Computed values

At the r²SCAN with HSE06 band edges level, O vacancy in SrGeO3 (P-1) (site 2i at 0.04 0.41 0.4) (remark: further charges may be stable) shows a (+2/0) defect level above the top of the valence band of 2.32 eV and a (+2/0) defect level below the bottom of the conduction band of 2.93 eV.